[PBE] ordered Si0.5Ge2.5N4 (Pm), biaxially strained by +3% in the (001) plane: cell volume per atom = 12.9 A^3/atom